PbSn2Nb2TiZr3 (Amm2) | DFT (LDA) (remark: doubtful: it includes the strain energy of another functional's geometry) | alloy formation enthalpy from the P-62m parent compounds Zr3Ti3Sn2Pb and Zr3Nb3Sn2Pb -13.87 meV/atom